DFT results

Crystal & System & Theory & n (film, λ = 193 nm) & Film extinction coefficient at 193 nm \\
\hline
half-Heusler TiPtSn & gap: own, wavelength: 193, period: 100, width: 30, height: 150 & r²SCAN, with independent particles & 1.23 & 2.58 \\